Simulation summary

Cu at the Σ13 symmetric tilt grain boundary of hcp Ru with boundary plane (31-40) and tilt axis [0001] (solute on the Ru site 3.2 Å away from the interface plane, boundary area of 0.83 nm² per solute atom) was studied in r2SCAN (remark: this method missed its lab check), where its segregation energy ΔE_seg from a bulk Ru substitutional site (negative if bound) equals -0.23 eV.